Calculated properties

RhCu2In (space group P4/mmm), +2.4% uniaxial strain along [001], other dimensions held by hybrid DFT (HSE06) -> computed band gap 0.00 eV
BaPtZnIn (space group Cm) by SG4 -> volume 25.8 Å³ per atom